Computed values

Within HSE06 on r2SCAN geometries, a Zn atom (bonded to 4 O at 1.92 to 2.12 Å) in amorphous multicomponent oxide with In, Ga and Zn cations in a mole ratio of 2:2:1 (pristine, quenched model 3) (remark: such values missed their lab check; a learned potential made the glass; the sign means little, as η is near 1) is found to have a quadrupole coupling C_Q of ⁶⁷Zn of 23.9 MHz.
Within transition-state theory with Eckart tunneling on PW6B95-D3(BJ)//ωB97X-D3(BJ), the gas-phase insertion pathway from GeCl$_4$ + SiF$_2$ to GeCl$_3$SiClF$_2$ (remark: the same calculation in ωB97M-V missed its lab check on rates; may be far slower at low pressure) is found to have a log10 of the rate constant in cm³ molecule⁻¹ s⁻¹ (100 °C, high-pressure limit) of -20.5, a log10 of the rate constant in cm³ molecule⁻¹ s⁻¹ (200 °C, high-pressure limit) of -19.2, a log10 of the rate constant in cm³ molecule⁻¹ s⁻¹ (300 °C, high-pressure limit) of -18.3 and a log10 of the rate constant in cm³ molecule⁻¹ s⁻¹ (400 °C, high-pressure limit) of -17.6.
The reaction [C2H5O]* + Ru(PhEt)(Et-chd) → [C2H5O]Ru(PhEt)* + Et-chd (Ru(PhEt)(Et-chd) = (1-ethyl-1,4-cyclohexadiene)(ethylbenzene)ruthenium) at a full inhibitor layer of ethanol (bound by EtOH → C2H5O* + ½ H2; 5.7 per nm²) on clean ruthenium (0001) surface (1.57 nm² surface unit cell, gas-phase pressure of 10 Pa) was studied in transition-state theory on r2SCAN+rVV10 (remark: not checked against measurements; from a constrained structure, not a true saddle; the products lie above the transition state; with estimated vibrations), where its log10 of the net rate per site in s⁻¹, ignoring competing reactions (150 °C) equals -28.1, its log10 of the net rate per site in s⁻¹, ignoring competing reactions (250 °C) equals -22.7 and its log10 of the net rate per site in s⁻¹, ignoring competing reactions (350 °C) equals -19.1.
the gas-phase ion-pair formation e⁻ + Ni(OH)(acac) → Ni(OH)⁺ + acac⁻ + e⁻ (acac: acetylacetonato) was studied in ωB97M-V//ωB97X-D3(BJ) (remark: not checked against measurements), where its thermochemical threshold energy at 0 K equals 9.78 eV.
the gas-phase reaction MoBr4 → MoBr3 + Br was studied in PBE0-D3(BJ), where its Mo-Br distance to the leaving ligand in the reactant equals 2.370 Å, its total Wiberg-Mayer bond order to the leaving ligand equals 1.05, its relaxed force constant of the bond that breaks equals 237 N/m, its Bader charge on the leaving ligand in the reactant equals -0.40 e and its electronic dissociation energy to unrelaxed fragments equals 319 kJ/mol.
Within rev-vdW-DF2//r2SCAN+rVV10, HCl-adsorbed α-quartz SiO$_2$(0001) (4.9 molecules/nm², initially bare with Si–O–Si termination) (periodic surface cell, 1.44 nm² in area) (remark: a rebuilt layer, which a real surface needn't reach) is found to have a shift of the vacuum level from the unmodified surface (against the potential deep in the slab) of -0.66 eV.
a polar Pca2_1 Hf$_{0.5}$Zr$_{0.5}$O$_2$(001) slab between the (110) faces of two molybdenum electrodes shorted together (8 cation planes thick, ordered alloy, bcc Mo strained to fit the film, abrupt single-domain model, polarization counted from cubic fluorite, with 1/2 O added and 1/2 H added for each outermost cation at its top interface, polarized toward the top interface, planes counted from the interface that the polarization points away from) was studied in r2SCAN+rVV10 (remark: not checked against measurements), where its density of states at the Fermi level in cation plane 7 equals 0.0053 per eV per cation and its density of states at the Fermi level in cation plane 8 equals 0.072 per eV per cation.
An F atom (bonded to Si of the surface) of reacted HF (split into F (on Si) and H (on Si)) on bare Si(100) in the p(2×2) buckled-dimer reconstruction (at a coverage of 0.85/nm²) was studied in r2SCAN on r2SCAN+rVV10 geometries (remark: other products may be lower), where its Bader charge of F (ground state) equals -0.86 e, its Bader charge of F (with the core hole, counting its charge) equals -0.06 e and its adsorbate's gain of Bader electrons with the core hole (which overstates the charge transfer) equals 0.20.
An In atom (bonded to 6 O at 1.99 to 2.52 Å) in a-InGaZnO$_4$ (cooling rate 3 K/ps) (pristine, quenched model 8) was studied in r2SCAN meta-GGA (remark: such values missed their lab check, which had only other elements; a learned potential made the glass), where its quadrupole coupling C_Q of ¹¹⁵In equals -365 MHz and its field-gradient asymmetry η equals 0.31.
A neutral P atom on Si's site in H-terminated Si(001)-(2×1) under +1.5% in-plane strain (slab model with a 2.44 nm² lateral cell) was studied in HSE06-D3(BJ)//r2SCAN+rVV10 (remark: r2SCAN+rVV10 missed its lab check; its electronic state is in doubt), where its segregation energy from the ninth atomic layer to the top atomic layer (negative if favourable) equals 0.00 eV, its segregation energy from the ninth atomic layer to the second atomic layer (negative if favourable) equals -0.11 eV, its segregation energy from the ninth atomic layer to the third atomic layer (between the dimer rows) (negative if favourable) equals 0.27 eV, its segregation energy from the ninth atomic layer to the third atomic layer (under a dimer row) (negative if favourable) equals -0.28 eV, its segregation energy from the ninth atomic layer to the fourth atomic layer (between the dimer rows) (negative if favourable) equals 0.15 eV and its segregation energy from the ninth atomic layer to the fourth atomic layer (under a dimer row) (negative if favourable) equals -0.19 eV.
Within r2SCAN+rVV10, the reaction Hf(NMe2)4 → C8H23HfN4* + H* (by C-H scission; Hf(NMe2)4 = tetrakis(dimethylamido)hafnium) at a full inhibitor layer of butanethiol (bound by BuSH → C4H9* + S* + ½ H2; 2.7 per nm²), less one molecule per cell, on clean tungsten (110) surface (1.48 nm² of surface per supercell) (remark: not checked against measurements; an unconfirmed saddle) is found to have a transition-state energy (relative to the separated reactants) of -0.61 eV, an activation barrier (from the adsorbed state) of 0.56 eV and a shift of the transition-state energy by the inhibitor (inhibited less uninhibited surface, each at its best site) of 3.01 eV.
Within PBE0-D3(BJ) on r2SCAN+rVV10 geometries, one He atom in amorphous Si2N2O (remark: not checked against measurements; a learned potential made the glass) is found to have a barrier to permeation (highest point of the easiest path through the glass, relative to the free gas, median over 5 cells) of 0.88 eV and a barrier to diffusion (highest point of the easiest path through the glass, relative to the lowest site, median over 5 cells) of 0.86 eV.